Relaxed structures from a DFT study of these cases:
- an O vacancy with added H near the interface of amorphous Al2O3 on ZnO(11-20)
- an O vacancy near the interface of amorphous Al2O3 on ZnO(11-20)

They can include metastable forms and reference structures, such as a clean host or a free molecule. Learned potentials proposed many of the starting structures, and made any amorphous part.

A periodic cell (Al50HO138Zn64, charge +3), relaxed in HSE06:
253
Lattice="11.2082 0 0 0 10.4233 0 0 0 24.4161" pbc="T T T"
Zn 7.549 2.728 0.238
O 9.678 1.817 0.516
O 3.922 7.196 0.494
Zn 3.838 5.195 0.581
O 7.566 10.077 0.592
Zn 9.559 10.273 0.562
Zn 1.868 2.67 0.734
O 7.578 4.639 0.652
O 1.861 4.662 0.689
Zn 1.984 7.961 0.742
O 2.008 9.871 0.733
O 3.792 2.14 0.822
O 9.477 7.332 0.813
Zn 7.636 7.969 0.824
Zn 3.748 0.131 0.946
Zn 9.319 5.305 0.933
O 6.728 2.116 2.179
Zn 10.356 2.563 2.225
O 4.738 4.683 2.249
Zn 6.654 5.22 2.217
Zn 4.828 7.832 2.24
Zn 1.049 0.017 2.302
Zn 6.727 0.165 2.304
O 1.049 2.009 2.329
O 10.418 4.562 2.348
O 6.68 7.22 2.332
O 4.876 9.828 2.33
O 10.394 9.823 2.304
Zn 4.886 2.717 2.386
Zn 1.049 5.265 2.429
O 1.125 7.221 2.392
Zn 10.485 7.867 2.41
Zn 7.628 2.651 3.84
Zn 9.494 0.016 3.931
O 3.911 1.995 3.938
O 9.491 1.995 3.903
Zn 2.027 2.597 3.942
O 7.595 4.622 3.897
Zn 3.883 5.249 3.93
O 3.91 7.229 3.89
Zn 7.63 7.829 3.926
O 2.032 9.836 3.946
O 7.626 9.817 3.887
Zn 3.91 0.008 3.959
O 2.028 4.58 3.97
Zn 9.471 5.196 3.977
O 9.498 7.182 3.976
Zn 2.047 7.862 3.987
Zn 6.715 0.011 5.51
O 6.719 1.99 5.506
Zn 10.439 2.589 5.521
Zn 6.692 5.197 5.525
O 6.696 7.179 5.541
Zn 4.838 7.814 5.522
O 1.104 1.974 5.58
Zn 4.844 2.607 5.556
O 4.816 4.59 5.555
O 10.436 4.571 5.584
Zn 1.101 5.191 5.595
O 1.11 7.176 5.597
Zn 10.449 7.801 5.571
O 4.849 9.793 5.571
O 10.439 9.783 5.554
Zn 1.099 10.418 5.565
Zn 7.666 2.586 7.114
Zn 7.648 7.796 7.096
O 7.652 9.77 7.139
O 9.532 1.948 7.18
O 3.928 1.959 7.193
Zn 2.052 2.574 7.187
O 2.043 4.552 7.218
O 7.639 4.566 7.158
Zn 3.906 5.189 7.188
Zn 9.515 5.17 7.205
O 3.938 7.173 7.179
O 9.512 7.163 7.22
Zn 2.073 7.793 7.179
O 2.048 9.772 7.19
Zn 3.915 10.403 7.177
Zn 9.526 10.393 7.177
Zn 6.71 0.001 8.718
Zn 10.55 7.767 8.748
O 6.751 1.965 8.78
Zn 4.876 2.586 8.782
Zn 10.477 2.555 8.778
O 10.453 4.534 8.843
O 4.825 4.565 8.848
Zn 1.13 5.12 8.847
Zn 6.7 5.143 8.765
O 1.163 7.11 8.824
O 6.725 7.137 8.786
Zn 4.862 7.799 8.777
O 10.473 9.739 8.817
O 4.856 9.773 8.831
Zn 1.132 10.396 8.8
O 1.148 1.951 8.862
Zn 7.959 7.829 10.019
O 7.721 9.698 10.286
Zn 3.901 0.009 10.408
O 9.573 1.912 10.448
O 3.986 1.977 10.444
Zn 7.698 2.546 10.383
O 7.626 4.545 10.394
O 3.948 7.116 10.42
O 9.646 7.083 10.449
Zn 2.049 7.737 10.404
O 2.063 9.705 10.411
Zn 9.588 10.37 10.449
Zn 2.106 2.566 10.463
O 2.039 4.557 10.522
Zn 3.938 5.118 10.499
Zn 9.524 5.07 10.48
Zn 6.777 10.1 11.93
O 6.729 1.681 11.979
Zn 10.631 2.384 12.022
Zn 10.49 7.747 12.046
O 1.313 1.798 12.141
Zn 4.87 2.474 12.122
O 10.43 4.358 12.116
Zn 4.399 7.918 12.068
O 10.47 9.707 12.118
O 4.879 9.753 12.081
Zn 1.195 10.262 12.107
O 4.949 4.568 12.212
Zn 6.908 4.966 12.17
Zn 1.082 5.064 12.203
O 1.153 7.136 12.213
O 8.42 6.167 13.058
O 7.971 3.766 13.167
O 7.9 9.189 13.232
O 2.61 9.338 13.229
Al 7.67 2.13 13.409
O 2.401 4.17 13.425
O 3.632 6.757 13.415
O 9.274 1.368 13.455
O 3.719 1.568 13.456
Al 2.143 7.705 13.597
Al 9.461 4.676 13.656
Al 3.952 5.008 13.712
Al 4.043 10.284 13.725
Al 2.16 2.387 13.759
Al 9.574 9.93 13.804
Al 8.197 7.617 13.963
O 9.925 8.055 14.194
O 0.507 2.804 14.33
O 0.036 5.51 14.344
O 11.087 0.139 14.632
O 6.657 1.737 14.791
O 5.324 9.677 14.765
Al 10.362 1.849 14.861
O 4.868 4.179 14.96
O 9.498 3.617 15.137
Al 11.014 7.035 15.14
O 1.263 8.039 15.123
Al 1.216 4.299 15.231
H 5.035 8.134 15.307
Al 6.772 0.033 15.415
O 7.555 7.221 15.534
O 8.559 10.192 15.519
O 2.45 2.868 15.729
O 2.69 5.438 15.681
Al 1.009 9.793 15.743
O 2.537 0.178 15.753
O 4.879 7.296 15.825
Al 6.066 3.069 15.887
Al 3.647 4.031 16.423
O 6.916 4.674 16.361
Al 6.196 6.267 16.52
O 10.15 1.715 16.622
O 10.255 6.666 16.665
Al 10.055 3.48 16.799
Al 3.393 6.683 16.806
Al 3.119 1.447 16.869
O 4.633 2.564 16.886
O 0.386 4.364 16.881
Al 8.653 7.325 16.922
Al 9.459 0.052 17.096
O 6.383 10.308 17.142
O 11.117 9.642 17.196
O 7.24 2.461 17.264
O 4.662 5.468 17.431
O 1.801 6.81 17.706
Al 7.489 4.075 17.899
O 8.774 8.793 17.852
Al 5.036 9.359 17.868
O 3.971 0.242 18.049
Al 0.262 5.925 17.991
O 7.215 6.823 17.961
O 9.218 4.362 18.117
O 3.954 7.97 18.07
Al 7.037 1.116 18.328
O 2.004 1.537 18.366
O 2.924 3.993 18.359
O 8.706 0.694 18.642
Al 4.539 4.463 18.945
Al 11.15 9 18.869
Al 1.385 3.078 18.99
Al 7.538 8.261 19.022
O 10.703 7.268 19.119
Al 2.509 7.707 19.057
O 6.274 4.062 19.178
Al 2.762 0.241 19.311
O 1.703 9.237 19.256
O 6.077 9.2 19.331
O 10.906 2.463 19.364
O 0.558 4.786 19.413
Al 10.007 3.979 19.756
O 6.315 1.481 19.99
Al 9.73 1.287 20.058
O 8.644 2.812 20.207
O 10.463 9.977 20.16
O 2.266 6.745 20.434
Al 6.994 3.136 20.581
O 4.114 4.808 20.618
O 8.149 7.774 20.551
Al 5.681 10.361 20.637
O 1.94 3.096 20.733
Al 2.234 4.92 20.665
Al 9.793 6.997 20.667
O 3.885 10.369 20.729
O 9.515 5.259 20.886
O 6.827 4.453 21.744
O 11.046 7.694 21.731
O 1.386 0.259 21.948
O 10.122 1.214 21.907
O 6.678 9.693 21.905
Al 10.891 9.987 21.936
Al 5.218 5.135 22.005
Al 1.686 2.066 22.122
O 5.423 6.894 22.105
Al 1.594 7.182 22.116
Al 7.087 7.81 22.167
O 1.761 5.355 22.3
Al 3.1 10.173 22.412
Al 8.666 4.989 22.516
O 2.91 8.337 22.54
O 3.287 1.632 22.728
O 8.496 6.825 22.766
O 8.745 3.311 22.983
Al 10.112 2.329 23.296
O 0.667 2.853 23.372
O 4.567 4.216 23.395
Al 4.563 7.963 23.408
O 10.188 9.279 23.412
Al 10.231 7.425 23.548
O 6.122 1.612 23.604
O 10.283 5.335 23.572
O 4.52 9.849 23.576
Al 6.36 10.195 23.647
Al 4.56 2.447 23.655
Al 0.821 5.132 23.74
O 6.367 8.251 23.823
O 0.857 7.03 23.88

A periodic cell (Al50O139Zn64), relaxed in r2SCAN:
253
Lattice="11.2082 0 0 0 10.4233 0 0 0 24.4161" pbc="T T T"
Zn 7.582 2.671 0.275
O 3.954 7.143 0.52
O 9.673 1.717 0.575
Zn 3.863 5.142 0.616
Zn 9.582 10.178 0.591
O 1.895 4.612 0.724
O 7.586 4.569 0.735
O 7.591 10.021 0.66
O 3.788 2.076 0.832
Zn 1.864 2.603 0.768
Zn 2.015 7.91 0.778
O 2 9.808 0.816
Zn 3.744 0.068 0.941
Zn 9.337 5.23 0.92
O 9.517 7.258 0.851
Zn 7.681 7.906 0.88
O 6.715 2.071 2.203
Zn 10.337 2.515 2.248
Zn 6.723 0.124 2.348
O 4.732 4.639 2.296
Zn 6.646 5.186 2.263
Zn 4.832 7.8 2.268
O 1.032 1.967 2.367
Zn 4.876 2.671 2.402
O 10.417 4.51 2.372
Zn 1.043 5.216 2.445
O 1.137 7.168 2.42
O 6.681 7.182 2.379
O 4.868 9.792 2.356
O 10.383 9.766 2.358
Zn 1.031 10.402 2.357
Zn 10.497 7.811 2.453
O 3.883 1.963 3.941
O 9.449 1.96 3.908
Zn 7.59 2.622 3.87
O 7.568 4.593 3.94
O 3.899 7.208 3.909
O 7.588 9.786 3.946
Zn 2.009 2.574 3.965
O 2.01 4.554 3.998
Zn 3.86 5.231 3.959
Zn 9.441 5.168 3.98
O 9.469 7.149 3.989
Zn 2.036 7.835 4.026
Zn 7.603 7.801 3.996
O 2.01 9.804 3.989
Zn 3.888 10.401 3.983
Zn 9.454 10.408 3.962
O 6.664 1.958 5.503
Zn 10.389 2.573 5.525
O 1.049 1.954 5.563
Zn 4.801 2.59 5.572
O 10.396 4.548 5.583
O 4.776 4.572 5.574
Zn 1.049 5.186 5.604
Zn 6.648 5.198 5.555
O 1.064 7.163 5.603
O 6.657 7.174 5.597
Zn 4.796 7.801 5.575
Zn 10.402 7.788 5.598
O 4.792 9.777 5.611
O 10.387 9.768 5.584
Zn 1.048 10.401 5.591
Zn 6.661 10.403 5.579
O 9.456 1.932 7.14
Zn 7.586 2.554 7.136
O 3.851 1.944 7.167
Zn 1.99 2.582 7.169
O 7.581 4.531 7.155
O 1.975 4.557 7.22
Zn 3.842 5.184 7.205
Zn 9.447 5.161 7.201
O 9.45 7.138 7.185
O 3.84 7.163 7.18
Zn 1.971 7.781 7.239
Zn 7.59 7.784 7.224
O 1.975 9.758 7.201
O 7.577 9.763 7.205
Zn 3.847 10.386 7.238
Zn 9.444 10.38 7.207
O 6.659 1.884 8.747
Zn 6.615 5.187 8.739
O 1.049 1.948 8.781
Zn 10.383 2.546 8.752
Zn 4.807 2.552 8.778
O 4.756 4.534 8.827
O 10.383 4.521 8.82
Zn 1.042 5.161 8.849
O 6.632 7.154 8.809
Zn 4.771 7.784 8.81
Zn 10.344 7.766 8.812
O 10.357 9.746 8.844
Zn 6.635 10.322 8.848
Zn 1.017 10.39 8.796
O 1.016 7.143 8.854
O 4.748 9.762 8.877
O 9.427 1.85 10.342
Zn 2.072 2.568 10.33
Zn 7.577 2.569 10.322
O 7.546 4.524 10.318
O 3.916 1.919 10.396
Zn 9.407 5.134 10.424
O 9.355 7.118 10.373
O 3.856 7.154 10.425
Zn 2.014 7.791 10.417
O 1.93 9.755 10.39
O 1.985 4.553 10.469
Zn 3.872 5.178 10.479
O 7.533 9.626 10.478
Zn 9.38 10.282 10.472
Zn 7.376 7.609 10.619
Zn 3.825 10.34 10.555
O 1.114 1.862 11.941
Zn 10.466 2.47 11.855
O 6.709 1.839 11.996
O 10.426 4.432 12.023
Zn 6.733 5.385 11.964
Zn 5.029 7.646 12.023
Zn 10.326 7.63 11.985
Zn 0.962 10.287 12.05
Zn 4.818 2.549 12.058
O 4.844 4.556 12.134
Zn 1.067 5.172 12.147
Zn 6.609 10.231 12.092
O 1.075 7.202 12.156
O 10.251 9.631 12.175
O 4.758 9.703 12.201
O 7.906 4.215 13.059
O 8.99 6.562 13.084
O 3.519 1.67 13.239
O 2.356 9.489 13.156
O 9.291 1.607 13.336
Al 7.722 2.52 13.304
O 3.663 6.841 13.313
Al 1.999 2.496 13.406
O 2.39 4.266 13.38
Al 2.182 7.793 13.478
Al 9.553 4.894 13.584
Al 3.966 5.105 13.671
O 7.698 9.489 13.692
Al 3.746 10.406 13.778
Al 9.607 10.082 13.894
Al 8.232 7.778 14.076
O 0.555 2.938 14.291
O 0.112 5.638 14.293
O 11.177 0.338 14.482
O 9.848 8.369 14.628
O 5.303 0.296 14.711
O 6.916 1.993 14.746
Al 10.377 2.008 14.793
O 4.967 4.206 14.867
O 9.495 3.758 15.028
O 4.743 9.354 15.01
Al 11.043 7.149 15.147
O 1.308 8.127 15.063
Al 7.073 0.215 15.227
Al 1.341 4.39 15.181
O 2.558 0.377 15.508
O 7.655 7.084 15.55
O 8.836 0.227 15.556
O 2.851 5.54 15.585
Al 1.065 9.902 15.575
O 2.464 3.038 15.893
Al 6.122 3.065 15.905
O 5.03 7.352 16.123
Al 3.8 4.119 16.264
O 6.943 4.594 16.502
O 10.386 1.972 16.596
Al 6.323 6.264 16.614
Al 10.13 3.707 16.674
O 10.34 6.672 16.686
Al 3.18 1.537 16.765
O 0.451 4.527 16.762
O 6.571 9.999 16.823
O 4.656 2.673 16.912
Al 3.523 6.673 16.882
Al 8.769 7.396 16.912
Al 4.94 9.11 16.895
Al 9.703 0.376 17.098
O 0.057 9.826 17.124
O 7.13 2.225 17.327
O 4.627 5.328 17.51
O 4.089 0.101 17.649
O 1.883 6.761 17.692
O 9.069 8.803 17.923
Al 7.533 3.809 17.95
Al 0.351 5.908 17.982
O 7.349 6.921 17.99
O 9.231 4.24 18.104
O 3.981 8.021 18.148
Al 7.011 0.717 18.278
O 2.243 1.532 18.391
O 8.795 0.748 18.604
Al 11.104 9.007 18.759
O 2.871 4.088 18.88
Al 3.002 0.054 19.047
Al 4.609 4.369 19.034
Al 7.709 8.345 19.021
Al 1.437 2.959 19.138
O 10.836 7.244 19.128
Al 2.525 7.678 19.057
O 6.366 4.038 19.237
O 1.718 9.225 19.19
O 6.51 9.587 19.237
O 0.472 4.684 19.334
O 10.98 2.323 19.446
Al 10.069 3.902 19.731
Al 9.756 1.22 20.11
O 6.328 1.528 20.117
O 10.48 9.905 20.174
O 8.722 2.775 20.291
O 2.334 6.656 20.419
Al 7.051 3.086 20.62
Al 2.44 4.796 20.643
Al 9.889 6.951 20.623
O 8.237 7.753 20.577
O 3.984 10.248 20.613
Al 5.791 10.365 20.631
O 4.302 4.711 20.767
O 1.878 3.03 20.895
O 9.577 5.219 20.884
O 6.96 4.405 21.825
O 11.107 7.648 21.751
Al 10.935 9.862 21.944
O 1.432 0.124 22.034
O 10.146 1.1 21.977
O 6.701 9.624 21.95
Al 5.358 5.075 22.117
Al 1.679 7.103 22.078
Al 1.717 1.923 22.198
O 5.516 6.837 22.159
Al 7.168 7.767 22.194
O 1.87 5.289 22.309
Al 3.189 10.08 22.307
Al 8.733 4.928 22.487
O 3 8.252 22.511
O 3.38 1.533 22.693
O 8.535 6.753 22.823
O 8.847 3.283 23.089
Al 10.157 2.217 23.357
Al 4.62 7.9 23.429
O 10.202 9.19 23.448
O 0.717 2.682 23.481
O 4.671 4.152 23.495
O 10.366 5.305 23.592
Al 10.274 7.344 23.566
O 4.549 9.783 23.594
O 6.168 1.544 23.671
Al 4.598 2.372 23.675
Al 0.911 5.126 23.747
Al 6.394 10.127 23.692
O 0.935 6.994 23.886
O 6.42 8.198 23.883
